Ag1 Hg1 I6 Sb1 in R3; r2SCAN+rVV10; mean atomic volume: 36 A^3/atom